Simulation summary

r2SCAN run on Cu2AuVSe4 in P-42m finished: bulk modulus = 38 GPa
r2SCAN run on W6OsPt in Pm-3 finished: bulk modulus = 327 GPa
r2SCAN run on LiBe2AlGe4S8Cl8 in Cc finished: bulk modulus = 10 GPa
r2SCAN+U run on SmMn2O5 in Pbam finished: bulk modulus = 174 GPa